Calculated properties

CsAuBr6 (P-1) was studied in r2SCAN+rVV10, where its energy above hull equals 4 meV/atom, its cohesive energy equals 2.34 eV/atom, its density equals 4.98 g/cm³ and its formation energy with spin-orbit coupling equals -0.658 eV/atom.
Within DFT-r2SCAN, CaNiSi2 (Cmcm, no. 63) is found to have a field gradient Vzz (Ca) of 1.54 ×10²¹ V/m², a field gradient's asymmetry (Ca) of 0.35, a quadrupole coupling size (Ca) of 1.52 MHz, a highest NQR line (Ca) of 0.322 MHz, a field gradient Vzz (Ni) of 1.93 ×10²¹ V/m² and a field gradient's asymmetry (Ni) of 0.88.